DFT results

a-Ga-Zn-O (cation ratio Ga:Zn = 5:1), O atom (bonded to 2 Ga and 1 Zn; 3.16 Å from the defect) at an O vacancy holding one H (charge -1; as H on metal; the missing O was bonded to 3 Ga; nearest metals Ga at 1.6 Å, Ga at 1.7 Å, Ga at 2.1 Å, Ga at 3.2 Å and Ga at 3.6 Å)
functional: HSE06 on r2SCAN geometries
remark: such values missed their lab check; a learned potential made the glass; metals trap two of the electrons
¹⁷O NMR quadrupolar coupling parameter C_Q: 4.55 MHz

fluorine-terminated germanium (111) with one Ge-F bond per top-layer atom, etch step (*Ge)GeF3 + H2O(g) → *GeH + GeF3(OH)(g) (H2O breaking the last Ge-Ge back bond; once the site has reacted with 2 F2), 1.25 nm² cell
functional: r2SCAN+rVV10
remark: an adsorbed atom starts beneath the surface; its k-points omit Γ, so the gap may be too wide; may include the relief of strain in an etched pit; other bonds change too
calculated thin-slab E_gap incl. surface states after reaction and desorption of any volatile product: 1.50 eV